Experimentally, NiSe (phase not stated) has a formation enthalpy of -14.1 kcal/mol (298 K). When hexagonal NiSe is calculated with r2SCAN, the heat of formation is -0.35 eV per atom.

We ran r2SCAN on intermetallic Rh5Pt6Cu in Immm, #71 and found that its heat of formation is -0.04 eV per atom.

When intermetallic CrAu3 in Pmmn, #59 is calculated with r2SCAN, the heat of formation is -0.09 eV per atom.

We ran r2SCAN+U on the nickel rhodium niobium oxide NiRhNbO6 in P42nm, #102 and found that its heat of formation is -1.73 eV per atom.

When the rubidium osmium oxide RbOsO3 in P63/mmc, #194 is calculated with r2SCAN, the heat of formation is -1.40 eV per atom.

We ran r2SCAN on intermetallic CaMg2In8 in C2/m, #12 and found that its heat of formation is -0.18 eV per atom.

When V6MgO5F19 in P1, #1 is calculated with r2SCAN+U+rVV10, the heat of formation is -2.86 eV per atom.

When intermetallic Ca2YZn9 in R-3m, #166 is calculated with r2SCAN, the heat of formation is -0.31 eV per atom.

We ran r2SCAN on the lanthanum palladium chromium oxide LaPdCrO6 in P-31c, #163 and found that its heat of formation is -1.94 eV per atom.

We ran r2SCAN on intermetallic ZrNiZn2 in F-43m, #216 and found that its heat of formation is -0.34 eV per atom.

When HfAg2RbCsSe4 in P2, #3 is calculated with r2SCAN+rVV10, the heat of formation is -1.13 eV per atom.

When intermetallic Ca2LaSc in P4mm, #99 is calculated with r2SCAN, the heat of formation is 0.09 eV per atom.